Computed values

formula & space group & theory & result \\
\hline
alpha-Gd$_{2}$NCl$_{3}$ & - & r²SCAN & 11 component of the elastic stiffness tensor in Voigt notation 106 GPa; 12 component of the elastic stiffness tensor in Voigt notation 45.5 GPa; 13 component of the elastic stiffness tensor in Voigt notation 39.2 GPa; 22 component of the elastic stiffness tensor in Voigt notation 109 GPa; 23 component of the elastic stiffness tensor in Voigt notation 26.5 GPa; 33 component of the elastic stiffness tensor in Voigt notation 133 GPa \\
ZnRh$_{4}$Y$_{3}$ & R$\bar{3}$m, rhombohedral & r²SCAN & 11 component of the elastic stiffness tensor in Voigt notation 181 GPa; 12 component of the elastic stiffness tensor in Voigt notation 103 GPa; 13 component of the elastic stiffness tensor in Voigt notation 92.4 GPa; 33 component of the elastic stiffness tensor in Voigt notation 187 GPa; 44 component of the elastic stiffness tensor in Voigt notation 35.5 GPa; 14 component of the elastic stiffness tensor in Voigt notation 1.9 GPa \\
Cd$_{2}$Tb & P6/mmm, hexagonal & r²SCAN & 11 component of the elastic stiffness tensor in Voigt notation 134 GPa; 12 component of the elastic stiffness tensor in Voigt notation 41.5 GPa; 13 component of the elastic stiffness tensor in Voigt notation 38.7 GPa; 33 component of the elastic stiffness tensor in Voigt notation 74.4 GPa; 44 component of the elastic stiffness tensor in Voigt notation 30.2 GPa \\
CuCa$_{2}$GeSi$_{2}$ & Fmmm, orthorhombic & r²SCAN & 11 component of the elastic stiffness tensor in Voigt notation 195 GPa; 12 component of the elastic stiffness tensor in Voigt notation 20.0 GPa; 13 component of the elastic stiffness tensor in Voigt notation 44.8 GPa; 22 component of the elastic stiffness tensor in Voigt notation 106 GPa; 23 component of the elastic stiffness tensor in Voigt notation 18.5 GPa; 33 component of the elastic stiffness tensor in Voigt notation 199 GPa \\
Sn$_{3}$InIr$_{2}$Sr$_{2}$ & Cm, monoclinic & r²SCAN & 44 component of the elastic stiffness tensor in Voigt notation 67.1 GPa; 55 component of the elastic stiffness tensor in Voigt notation 35.5 GPa; 66 component of the elastic stiffness tensor in Voigt notation 30.8 GPa; 15 component of the elastic stiffness tensor in Voigt notation -0.5 GPa; 25 component of the elastic stiffness tensor in Voigt notation 1.4 GPa; 35 component of the elastic stiffness tensor in Voigt notation 0.1 GPa \\
BeHoKF$_{6}$ & P2$_{1}$/m, monoclinic & r²SCAN & 11 component of the elastic stiffness tensor in Voigt notation 82.0 GPa; 12 component of the elastic stiffness tensor in Voigt notation 49.2 GPa; 13 component of the elastic stiffness tensor in Voigt notation 24.6 GPa; 22 component of the elastic stiffness tensor in Voigt notation 130 GPa; 23 component of the elastic stiffness tensor in Voigt notation 48.8 GPa; 33 component of the elastic stiffness tensor in Voigt notation 75.5 GPa \\
PtPdTi & Pnma, orthorhombic & r²SCAN & 11 component of the elastic stiffness tensor in Voigt notation 242 GPa; 12 component of the elastic stiffness tensor in Voigt notation 171 GPa; 13 component of the elastic stiffness tensor in Voigt notation 164 GPa; 22 component of the elastic stiffness tensor in Voigt notation 317 GPa; 23 component of the elastic stiffness tensor in Voigt notation 140 GPa; 33 component of the elastic stiffness tensor in Voigt notation 313 GPa \\
Mo$_{6}$V$_{3}$Nb$_{2}$ & C2/m, monoclinic & r²SCAN & 11 component of the elastic stiffness tensor in Voigt notation 329 GPa; 12 component of the elastic stiffness tensor in Voigt notation 166 GPa; 13 component of the elastic stiffness tensor in Voigt notation 199 GPa; 22 component of the elastic stiffness tensor in Voigt notation 341 GPa; 23 component of the elastic stiffness tensor in Voigt notation 194 GPa; 33 component of the elastic stiffness tensor in Voigt notation 301 GPa \\
TiU$_{2}$Na$_{3}$N$_{6}$ & C2/m, monoclinic & r²SCAN & 46 component of the elastic stiffness tensor in Voigt notation -15.2 GPa \\
C$_{10}$H$_{19}$NO$_{6}$ & P1, triclinic & r2SCAN+rVV10 & 24 component of the elastic stiffness tensor in Voigt notation 3.6 GPa; 25 component of the elastic stiffness tensor in Voigt notation 3.2 GPa; 26 component of the elastic stiffness tensor in Voigt notation -2.4 GPa; 34 component of the elastic stiffness tensor in Voigt notation 6.7 GPa; 35 component of the elastic stiffness tensor in Voigt notation 8.4 GPa; 36 component of the elastic stiffness tensor in Voigt notation 1.5 GPa \\
ZnCu$_{2}$Sc$_{3}$ & P$\bar{3}$m1, trigonal & r²SCAN & 11 component of the elastic stiffness tensor in Voigt notation 162 GPa; 12 component of the elastic stiffness tensor in Voigt notation 60.7 GPa; 13 component of the elastic stiffness tensor in Voigt notation 51.2 GPa; 33 component of the elastic stiffness tensor in Voigt notation 170 GPa; 44 component of the elastic stiffness tensor in Voigt notation 42.4 GPa; 14 component of the elastic stiffness tensor in Voigt notation -12.5 GPa \\
K$_{3}$SbS$_{4}$ & Cmc2$_{1}$, orthorhombic & r2SCAN+rVV10 & 11 component of the elastic stiffness tensor in Voigt notation 31.9 GPa; 12 component of the elastic stiffness tensor in Voigt notation 15.6 GPa; 13 component of the elastic stiffness tensor in Voigt notation 10.2 GPa; 22 component of the elastic stiffness tensor in Voigt notation 31.1 GPa; 23 component of the elastic stiffness tensor in Voigt notation 7.2 GPa; 33 component of the elastic stiffness tensor in Voigt notation 44.6 GPa \\
Al$_{7}$Ag$_{4}$ & C2/m, monoclinic & r²SCAN & 44 component of the elastic stiffness tensor in Voigt notation 36.5 GPa; 55 component of the elastic stiffness tensor in Voigt notation 52.5 GPa; 66 component of the elastic stiffness tensor in Voigt notation 42.4 GPa; 15 component of the elastic stiffness tensor in Voigt notation -9.0 GPa; 25 component of the elastic stiffness tensor in Voigt notation -2.6 GPa; 35 component of the elastic stiffness tensor in Voigt notation 2.0 GPa \\
MnLiAsO$_{4}$ & Pnma, orthorhombic & r2SCAN+U & 44 component of the elastic stiffness tensor in Voigt notation 32.1 GPa; 55 component of the elastic stiffness tensor in Voigt notation 41.7 GPa; 66 component of the elastic stiffness tensor in Voigt notation 38.1 GPa \\
La2Pd4Zn3Ga & P-4m2 & r²SCAN & 11 component of the elastic stiffness tensor in Voigt notation 113 GPa; 12 component of the elastic stiffness tensor in Voigt notation 84.2 GPa; 13 component of the elastic stiffness tensor in Voigt notation 99.4 GPa; 33 component of the elastic stiffness tensor in Voigt notation 125 GPa; 44 component of the elastic stiffness tensor in Voigt notation 23.5 GPa; 66 component of the elastic stiffness tensor in Voigt notation 4.1 GPa \\
La4CoNi3 & Pmm2 & r²SCAN & 11 component of the elastic stiffness tensor in Voigt notation 76.7 GPa; 12 component of the elastic stiffness tensor in Voigt notation 43.0 GPa; 13 component of the elastic stiffness tensor in Voigt notation 36.0 GPa; 22 component of the elastic stiffness tensor in Voigt notation 71.5 GPa; 23 component of the elastic stiffness tensor in Voigt notation 54.5 GPa; 33 component of the elastic stiffness tensor in Voigt notation 53.5 GPa \\
BaMnSnS4 & Fdd2 & r2SCAN+rVV10 & 11 component of the elastic stiffness tensor in Voigt notation 65.1 GPa; 12 component of the elastic stiffness tensor in Voigt notation 24.7 GPa; 13 component of the elastic stiffness tensor in Voigt notation 23.2 GPa; 22 component of the elastic stiffness tensor in Voigt notation 48.1 GPa; 23 component of the elastic stiffness tensor in Voigt notation 27.1 GPa; 33 component of the elastic stiffness tensor in Voigt notation 74.6 GPa \\
Ta2MnSi3 & P63/mmc & r²SCAN & 11 component of the elastic stiffness tensor in Voigt notation 389 GPa; 12 component of the elastic stiffness tensor in Voigt notation 154 GPa; 13 component of the elastic stiffness tensor in Voigt notation 129 GPa; 33 component of the elastic stiffness tensor in Voigt notation 453 GPa; 44 component of the elastic stiffness tensor in Voigt notation 157 GPa \\
Ti$_{2}$HfC$_{2}$ & R$\bar{3}$m, rhombohedral & r²SCAN & 11 component of the elastic stiffness tensor in Voigt notation 400 GPa; 12 component of the elastic stiffness tensor in Voigt notation 79.3 GPa; 13 component of the elastic stiffness tensor in Voigt notation 55.4 GPa; 33 component of the elastic stiffness tensor in Voigt notation 299 GPa; 44 component of the elastic stiffness tensor in Voigt notation 7.5 GPa; 14 component of the elastic stiffness tensor in Voigt notation -30.0 GPa \\
TiTa4W5 & P4/mmm & r²SCAN & 11 component of the elastic stiffness tensor in Voigt notation 348 GPa; 12 component of the elastic stiffness tensor in Voigt notation 193 GPa; 13 component of the elastic stiffness tensor in Voigt notation 192 GPa; 33 component of the elastic stiffness tensor in Voigt notation 335 GPa; 44 component of the elastic stiffness tensor in Voigt notation 58.2 GPa; 66 component of the elastic stiffness tensor in Voigt notation 62.0 GPa \\
Na$_{2}$Mg$_{5}$P$_{4}$O$_{16}$ & P$\bar{1}$, triclinic & r²SCAN & 45 component of the elastic stiffness tensor in Voigt notation 7.9 GPa; 46 component of the elastic stiffness tensor in Voigt notation -2.8 GPa; 56 component of the elastic stiffness tensor in Voigt notation 10.5 GPa \\
Cr$_{3}$MoHf$_{2}$ & R$\bar{3}$m, rhombohedral & r²SCAN & 11 component of the elastic stiffness tensor in Voigt notation 180 GPa; 12 component of the elastic stiffness tensor in Voigt notation 59.8 GPa; 13 component of the elastic stiffness tensor in Voigt notation 69.0 GPa; 33 component of the elastic stiffness tensor in Voigt notation 226 GPa; 44 component of the elastic stiffness tensor in Voigt notation 55.9 GPa; 14 component of the elastic stiffness tensor in Voigt notation 2.2 GPa \\
Ru6GaAl5 & Immm & r²SCAN & 11 component of the elastic stiffness tensor in Voigt notation 388 GPa; 12 component of the elastic stiffness tensor in Voigt notation 163 GPa; 13 component of the elastic stiffness tensor in Voigt notation 117 GPa; 22 component of the elastic stiffness tensor in Voigt notation 343 GPa; 23 component of the elastic stiffness tensor in Voigt notation 163 GPa; 33 component of the elastic stiffness tensor in Voigt notation 389 GPa \\
AuPd$_{5}$P & P4/mmm, tetragonal & r²SCAN & 11 component of the elastic stiffness tensor in Voigt notation 232 GPa; 12 component of the elastic stiffness tensor in Voigt notation 171 GPa; 13 component of the elastic stiffness tensor in Voigt notation 132 GPa; 33 component of the elastic stiffness tensor in Voigt notation 253 GPa; 44 component of the elastic stiffness tensor in Voigt notation 41.9 GPa; 66 component of the elastic stiffness tensor in Voigt notation 90.4 GPa \\